Li and Ta co-doped wurtzite AlN (16.7% and 16.7% of cation sites, respectively), stress-free, one quasi-random Al32Li8Ta8N48 cell, single domain by r²SCAN+rVV10 (remark: this method missed its lab check; functionals disagree widely) → d33,f of a substrate-clamped film along the c axis 20.42 pm/V
5-atom Au nucleus on an Ag(111) substrate, lowest form found, unreacted with the surface by GGA-PBEsol (remark: the same calculation in r2SCAN+rVV10 missed its lab check; a larger cell may hold a lower, longer shape) → energy released per atom when isolated adatoms aggregate into the cluster (positive if exothermic) 0.29 eV, binding energy of one atom to the rest of the adsorbed cluster, relative to an isolated adatom (positive if bound) 0.52 eV, energy per metal atom referenced to the bulk phase of the metal 0.46 eV, per-atom atomisation energy of the adsorbed cluster into gas-phase atoms, leaving the clean slab 3.27 eV, energy to split into supported clusters of 3 and 2 atoms 0.73 eV
W(110) (clean surface), ordered monolayer of the carboxylic acid C13H26O2 (R-COOH → RCOO* + ½ H2, R = dodecyl), 3.54 molecules per nm², 1 per cell by rev-vdW-DF2 (remark: this kind of calculation missed its lab check; such changes were mostly too negative; a carboxylate has bent over, and binds through its carbon too; a packing with broken molecules is lower, so the layer may not last) → work function change upon coating -1.08 eV
monoclinic P21/c HfO2 with uncompensated V_O on 1.56% of the O sites, clamped to the polar phase's (001) plane at -2% biaxial strain, in its own lowest orientation, Hf32O63 cell by r²SCAN (remark: not checked against measurements) → shortest cell edge in the pseudocubic setting 4.929 Å, second-longest pseudocubic lattice parameter 5.140 Å, maximum pseudocubic lattice parameter 5.354 Å
gas-phase ion-pair formation e⁻ + SnH(vinyl) → Sn(vinyl)⁺ + H⁻ + e⁻ by r²SCAN-D4//ωB97X-D3(BJ) (remark: not checked against measurements) → Eth (thermochemical, 0 K) 8.68 eV
gas-phase dissociation Cu(acac)⁺ → Cu⁺ + acac, acac: acetylacetonato by ωB97M-V//ωB97X-D3(BJ) (remark: not checked against measurements; the double hybrid and the other functionals disagree) → ΔE of dissociation at 0 K 3.37 eV
amorphous form of In2O3, O atom (neighbours In at 2.16 Å (which has 5 O), In at 2.20 Å (5 O), In at 2.22 Å (5 O), In at 2.28 Å (6 O); 2.6 Å from the defect) at an O vacancy (charge +2; the missing O was bonded to 3 In; nearest metals In at 2.2 Å, In at 2.6 Å, In at 2.7 Å, In at 3.4 Å and In at 3.7 Å), 1 eV broadening, energy scale calibrated to ZnO's measured peak by LAK with a full core hole on r²SCAN geometries (remark: such values missed their lab check; a learned potential made the glass; includes a lasting rearrangement of the glass) → onset energy of the oxygen K-edge NEXAFS spectrum at the 0.25 Mb level 531.06 eV, O K-edge XAS centroid (528–548 eV) 538.32 eV, energy position of peak 1 of 3 in the O K-edge X-ray absorption near-edge structure 533.4 eV, O K-edge absorption peak energy (2nd of 3 peaks) 537.4 eV, O K-edge XANES peak position (peak 3 of 3) 541.3 eV
reaction BCl2Br(g) + e⁻ → BClBr⁺(g) + Cl⁻(g) + e⁻ by PBE0-D3(BJ)//ωB97X-D3(BJ) (remark: not checked against measurements) → Eth (thermochemical, 0 K) 8.79 eV